Computed values

| formula | symmetry | method | excess of the smallest direct bandgap over the fundamental bandgap at the DD-r2SCANH level [eV] |
|---|---|---|---|
| V(AsO3)(O2) | Cc | DD-r2SCANH with spin-orbit coupling | 0.00 |